crystal, system, method, remark, initial-state oxygen 1s core-electron binding energy minus its mean value in the film without defects [eV], initial-state chemical shift of the O 1s XPS binding energy from the same atom's defect-free value [eV]
non-crystalline InGaZnO4, "O atom (bonded to 1 In and 2 Ga; 2.69 Å from the defect) at an O vacancy holding two H (charge +2; as one H on metal and a hydroxyl; the missing O was bonded to 3 In and 1 Zn; nearest metals Zn at 1.7 Å, In at 2.2 Å, In at 2.3 Å, In at 2.5 Å and Zn at 3.0 Å)", DFT (r2SCAN), "not checked against measurements; a learned potential made the glass; without the cell's charged background, about 0.2 eV higher per unit of positive charge; with the core hole its sign may differ", -0.30, 0.18